Within r2SCAN, Zn₂Mn₂GeO₈ in C2/m is found to have a V/N of 10.2 Å3/atom.
Experiment gives InSb (cubic, F-43m) a band gap of 0.18 eV (300 K). wurtzite InSb in P6₃mc was studied in HSE06 with spin-orbit coupling, where its computed energy gap equals 0.10 eV.
NiO(OH) in Cm was studied in r2SCAN+U, where its total magnetic moment per atom equals 0.25 μ_B/atom.
Within HSEsol, CsSmSiS₄ in P2₁2₁2₁ (remark: without LO-TO splitting) is found to have a maximum zone-center phonon frequency (no LO-TO splitting) of 579 cm-1.
the Ba₂Re₂O₉ (110) surface in P2₁2₁2₁ was studied in PBEsol, where its surface energy equals 0.25 J/m^2.
Within time-dependent r2SCAN, Re2BeB3 in P3m1 is found to have an energy of the dominant peak in the electron energy-loss spectrum from time-dependent DFT of 26.3 eV.
the CF₄ (211) surface in I4̄3m was studied in r2SCAN+rVV10, where its surface energy equals 0.07 J/m^2.
Within r2SCAN, Na₂BiSbSe₄ in P2₁/m is found to have a computed minimum vertical gap between the valence and conduction bands of 1.38 eV.
Within r2SCAN, ReMnB₂ in Pmc2₁ is found to have an rms Fermi velocity of 3.24 10⁵ m/s, a plasma frequency along the a axis of 3.38 eV, a b-axis plasma frequency of 3.12 eV and an unscreened plasma frequency along c of 3.11 eV.
Within PBEsol, the AcMg₂In (110) surface in Fm3̄m is found to have a surface energy of 0.54 J/m^2.
SrTa₂O₆ in Pnma (temperature: 300) was studied in r2SCAN, where its max. principal κ_L (300 K, BTE, r2SCAN) equals 8.26 W m-1 K-1, its isotopically pure average lattice thermal conductivity at 300 K (r2SCAN, BTE) equals 5.33 W m-1 K-1, its four-phonon scattering fraction for heat-carrying modes at 300 K from the Boltzmann transport equation with r2SCAN equals 5.4 %, its cutoff MFP giving half of the total lattice thermal conductivity at 300 K by the BTE with the r2SCAN meta-GGA equals 18.8 nm, its a-axis lattice thermal conductivity at 300 K (r2SCAN, phonon BTE) equals 3.76 W m-1 K-1 and its κ_ph(300 K) parallel to b from the Peierls–Boltzmann equation at the r²SCAN level equals 8.26 W m-1 K-1.
LiHoMgWN4 in I-4 was studied in HSE06 (remark: 4f levels left out), where its computed energy gap equals 3.79 eV.
Within r2SCAN, Ge₉O₃N₁₀ in P6₃ is found to have a formation energy per atom of -0.42 eV/atom.
TaW in P4/nmm was studied in r2SCAN, where its density ρ equals 17.99 g/cm^3, its signed distance to the hull of all other phases (positive above) equals 24 meV per atom, its atomisation energy per atom equals 8.04 eV/atom and its N(E_F) equals 0.60 per eV per atom.
As measured, ZrO2 (P42/nmc) has a thermal conductivity of 3 W/(m K) (tetragonal (Y-TZP), ceramic, yttria-stabilised). Within Boltzmann equation in the hybrid HSE06, tetragonal ZrO₂ (temperature: 300, grain: 20) is found to have an average κ_L at 300 K (HSE06, BTE) of 4.71 W m-1 K-1, a smallest principal value of the HSE06 BTE lattice thermal conductivity tensor at 300 K of 3.81 W m-1 K-1, a κ_ph anisotropy ratio (max/min, 300 K, HSE06-BTE) of 1.36, an average phonon broadening relative to mode frequency at 300 K from the BTE with the HSE06 hybrid functional of 6.00 %, a coherence fraction κ_C/κ_L at 300 K (HSE06, BTE) of 11.00 % and an orientation-averaged phonon thermal conductivity at 300 K for a crystallite size of 20 nm, calculated with the HSE06 hybrid functional of 3.6 W m-1 K-1.
Experiment gives the (100) surface of Si (Fd-3m) a surface energy of 1.36 J/m² (diamond, single crystal, (100) face). The (100) surface of diamond cubic Si in Fd-3m was studied in r2SCAN, where its surface energy equals 1.49 J/m^2.